## oxidative addition reaction IrH(PF₃)₃ + CH₃CH₂I → IrH(C₂H₅)I(PF₃)₃ in the gas phase
ωB97X-D3(BJ) results
Ir Hirshfeld charge (first reactant): -0.23 e
d(C–I) of the reacting bond in the second reactant: 2.13 Å
Mayer bond order of the reacting C-I bond in the second reactant: 1.03
second reactant's Hirshfeld charge on the reaction-site carbon atom: -0.08 e